DFT results

Formula & Space group & experimental value & Theory & Result \\
\hline
rhombohedral CdMoTe$_2$ & R$\bar{3}$m & - & r2SCAN+rVV10 & density 7.53 g/cm³; energy above competing phases 263 meV/atom; cohesive energy 3.21 eV/atom; states at Fermi level 0.13 per eV per atom \\
triclinic Mg$_3$Fe$_9$O$_{16}$ & P1 & - & r2SCAN+U & density 4.63 g/cm³; energy above competing phases 13 meV/atom \\
monoclinic SrZn$_2$O(TeO$_3$)$_2$ & C2 & - & r2SCAN & density 4.78 g/cm³; cohesive energy 4.06 eV/atom \\
orthorhombic Ti$_3$Si & Cmcm & - & r2SCAN & density 4.40 g/cm³; cohesive energy 5.16 eV/atom; states at Fermi level 0.959 per eV per atom \\
trigonal Sr$_2$MgHgSn$_2$ & P3m1 & - & r2SCAN+rVV10 & density 6.09 g/cm³; energy above competing phases 28 meV/atom; cohesive energy 2.88 eV/atom; states at Fermi level 0.09 per eV per atom \\
tetragonal TiCu$_3$P$_2$ & P4/nmm & - & r2SCAN+rVV10 & density 6.29 g/cm³; energy above competing phases 58 meV/atom; cohesive energy 4.52 eV/atom; states at Fermi level 0.31 per eV per atom \\
monoclinic Lu$_3$CuO$_5$ & P2$_1$/m & - & r2SCAN & density 8.64 g/cm³; energy above competing phases 104 meV/atom; cohesive energy 6.65 eV/atom \\
trigonal Ag$_3$PtSbTe$_4$ & P$\bar{3}$m1 & - & r2SCAN+rVV10 & density 8.40 g/cm³; energy above competing phases 99 meV/atom; cohesive energy 3.27 eV/atom; states at Fermi level 0.27 per eV per atom \\
triclinic AlBSF$_4$ & P$\bar{1}$ & - & r2SCAN+rVV10 & density 2.39 g/cm³; energy above competing phases 41 meV/atom; cohesive energy 5.27 eV/atom \\
trigonal MgCuZn$_3$ & P3 & - & r2SCAN & density 6.44 g/cm³; energy above competing phases 65 meV/atom; cohesive energy 2.10 eV/atom; states at Fermi level 0.32 per eV per atom \\
LaGeO2(PO4) & P-421m & - & r2SCAN+rVV10 & density 4.88 g/cm³; energy above competing phases 239 meV/atom; cohesive energy 5.84 eV/atom \\
CoS & P4/nmm & CoS (P63/mmc): density = 5.45 g/cm³ (sulfur-rich CoS1+x, x = 0.04-0.13), cohesive energy = 4.1 eV per atom & r2SCAN+rVV10 & density 4.82 g/cm³; energy above competing phases 144 meV/atom; cohesive energy 4.37 eV/atom; states at Fermi level 0.53 per eV per atom \\